DFT results

CuNiY2Mg [Cmmm] by PBEsol => volume 20 Å³/atom
Sn2Si3Ge5 [R3m] by PBE => volume 25 Å³/atom
Zn3HgS4 [Pm], at 1.5 GPa by PET-MAD-S 1.6+D3(BJ) (machine-learned potential) => volume 20 Å³/atom
Cu3InO2 [R-3m], at 2.5 GPa by PET-OMAD-S (machine-learned potential) => volume 15 Å³/atom